(101)-oriented alpha-cristobalite SiO2 with 4.9 Q3 Si-OH surface sites per nm², band of the torsion of OH bonded to B (mixed with the bend of OH bonded to Hf and Si; one mode per cell) at the reacting site after the step B-O-H* + Hf(NMe2)4 → B-O-Hf(NMe2)3* + HNMe2 (earlier: BCl3 binds at O-H and loses Cl as HCl, then H2O replaces the grafted group's Cl with OH, releasing HCl (twice)), cell area 1.6 nm² by r2SCAN+rVV10 (remark: not checked against measurements; the product may have lower forms; less sure, as it couples to atoms that were held) => IR intensity per cell from the dynamic dipole normal to the surface 9.2 km/mol
H interstitial defect in the vicinity of the monoclinic ZrO2(001)/a-SiO2 interface, 0.1 Å from interface 1 in a-SiO2, bonded to 1 O for q = +1 and to 1 Si + 1 Zr for q = -1 by HSE06 (remark: one site in one model; one charge is only metastable; the H stays a proton, with its electrons on the stack's own atoms; a charge may be bound only by the small cell; this method missed its lab check; includes rebonding) => vertical level above the valence band of monoclinic ZrO2, charge 0 to +1 3.70 eV, ionic relaxation energy in charge state +1 after a vertical transition from charge state 0 1.52 eV, mass-weighted atomic displacement on charge capture or emission, ΔQ (+1/0) 7.4 amu^½ Å
Rh in place of one Si atom 0.3 Å below the Si-terminated C49-TiSi2(021) surface, axes a < c < b by BEEF-vdW on rescaled rev-vdW-DF2 geometries (remark: the same calculation in rev-vdW-DF2 missed its lab check on pure metals; the real surface would probably be partly covered by its own adatoms) => E_f(Rh_Si) with respect to solid Rh and Si -0.29 eV, segregation energy relative to the equivalent site 5.1 Å below the surface (negative if this site is favored) -0.33 eV
hydroxylated monoclinic HfO2(-111), with 2.3 terminal OH and 2.3 bridging OH per nm², C atom (in C6H17HfN3; bonded to 3 H and N; one of 5 alike) of the adsorbed product of the step O-Hf(NMe2)3* + O → O-Hf(NMe2)2(NMeCH2)* + OH (earlier: Hf(NMe2)4 binds at O-H and loses NMe2 as HNMe2), coverage 0.76 per nm² by r2SCAN ΔSCF on r2SCAN+rVV10 geometries (remark: not checked against measurements; the product may have lower forms) => C 1s core-level shift (CLS) vs. C bonded to 3 H and N in gas-phase TDMAH, averaged over 8 such atoms -0.26 eV, initial-state part of the C 1s shift relative to C bonded to 3 H and N in gaseous Hf(NMe2)4, a mean over 8 such atoms 0.60 eV, C 1s CLS final-state contribution (ref. C bonded to 3 H and N, gaseous Hf(NMe2)4, mean over 8 such atoms) -0.86 eV
clean (010) surface of β-Ga2O3, surface Ga atom (bonded to 3 O, and to F of the adsorbate; 0.1 Å above the adsorbate-free surface's top heavy atom) beside reacted WF6 (split into F5W (on Ga and O) and F (on Ga)), coverage 0.73 × 10¹⁴ cm⁻² by HSE06 ΔSCF on r2SCAN+rVV10 geometries (remark: its lab check passed, but had no case like this; the surface is metastable, as it has a lower form; other products may be lower) => ΔE_B(Ga 2p3/2) relative to the substrate line -0.64 eV
product complex for the gas-phase ligand-exchange reaction RuHCl3 + SiH4 → RuH2Cl2 + SiH3Cl, spin-zero state by ωB97X-D3(BJ) => Ru–Si bond length (additional bond between the reactants) 2.18 Å, MBO of the extra Ru–Si bond between the two reactants 1.02, Ru–H bond length (additional bond between the reactants) 1.74 Å, MBO of the extra Ru–H bond between the two reactants 0.40, H-H bond length, additional bond between the reaction partners 1.03 Å, Mayer bond order (MBO) of the additional H···H interaction between the reactants 0.36
SnF4 (001) surface, ligand transfer F* + BCl3 → Cl* + BFCl2, which hands Cl to a top Sn atom (originally bonded to 6 F; already with 2 Cl in place of as many F), 1.65 nm² surface cell by r2SCAN+rVV10 (remark: not checked against measurements; a state may be metastable) => reaction energy from the separated reactants to the separated products, in the surface's lowest form found -0.29 eV
the reaction WOCl4* → WOCl3* + Cl* on Si-terminated tetragonal WSi2(112) precovered with 18.5 W per nm², 1.24 nm² cell by rev-vdW-DF2 (remark: this method missed its lab check on clean surfaces' barriers; an adsorbed state may be short-lived; it may split as it lands; the layer is metastable; further bonds break past the saddle) => barrier height from the adsorbed reactant to the transition state 0.12 eV
interstitial N at the Σ5 (310)[001] symmetric tilt grain boundary in bcc Mo, 0 K tensile test normal to the GB at fixed cross section, one N solute per 0.31 nm² of GB, bicrystal model with 52 sites, 5.2 Å smallest width and 13 Å GB spacing, elongation relative to the clean bicrystal, tension positive by RPBE => normal stress σ at a strain of 0% -2.9 GPa, normal stress σ at a strain of 3% 8.2 GPa, normal stress σ at a strain of 6% 16.8 GPa
the aqueous oxidation of the Ge-Ge bond of Ge(OGeH3)2(GeH3)-GeH3 (a cluster model of germanium under its native oxide) by peracetic acid, 3 further explicit waters, etchant at 1 mol/L, multistep oxidation by ωB97M-V/SMD//B3LYP-D4 (remark: this method missed its lab check; probably too high, as this functional overestimates saddles with a long O-O bond) => Gibbs free energy of TS2 relative to separated reactants (formation of 2 Ge–O bonds, Ge–Ge and O–O cleavage, 25 °C) 97.4 kJ mol⁻¹
gaseous SnF4(AsH3), name: (arsine)tetrafluorotin by G0W0@ωB97X-D3(BJ)//ωB97X-D3(BJ) => E_B of occupied level 1 (numbered from the HOMO, degenerate levels grouped) 12.0 eV
reactant complex of the gas-phase abstraction Pt(CH3)3Cp + CH3 → Pt(CH2)(CH3)2Cp + CH4, S = 1/2 by ωB97M-V//ωB97X-D3(BJ) (remark: not checked against measurements) => H_rel (298 K, separated reactants as zero) -3.1 kJ mol⁻¹